DFT results

compound	space group	case	functional	result
Fe₈Al₂Si	C2/m	-	DFT (PBEsol)	DOS within ~0.4 eV of EF 0.998 states/eV per atom; near-EF spin polarization 33.13 %; largest on-site spin moment 2.053 μ_B
Zr₂Nb₃Fe	R3̄m	Mo_Fe, 1/4 substitution	DFT (PBEsol)	DOS within ~0.4 eV of EF 0.990 states/eV per atom